Q: What does DFT-r2SCAN give for NdYO₃ (space group Pnma, no. 62) (remark: 4f moments left out)?
A: The net magnetization is 0.0 Bohr magnetons per atom.

Q: What does Boltzmann equation in PET-MAD, on a structure that the potential relaxed and DFT didn't give for Mg2Zr2B2TeO12 (space group P2) (temperature: 300)?
A: The average lattice thermal conductivity at 300 K from the Boltzmann transport equation with a machine-learned potential is 7.09 W/(m K), the κph at 300 K along the most thermally conductive direction, from the BTE using a machine learning potential (MLP) is 8.33 W/(m K), the lattice thermal conductivity along the least conductive direction at 300 K (BTE, machine-learned potential) is 4.80 W/(m K), the anisotropy factor κ_lat(max)/κ_lat(min) at T = 300 K from the BTE with MLIP force constants is 1.74, the average isotopically pure lattice thermal conductivity at 300 K (BTE, machine-learning potential) is 7.22 W/(m K) and the avg. phonon linewidth/frequency (300 K, BTE, ML potential) is 1.20 %.